formula & functional & remark & energy change on exchange with a surface atom [eV] \\
\hline
a single Ru adatom on Cu(100) with Si in a quarter of its top layer & r²SCAN+rVV10 & the adatom is metastable, as it's lower once it enters or rearranges the surface; functionals disagree on its spin; the added element's arrangement is assumed & -1.052 \\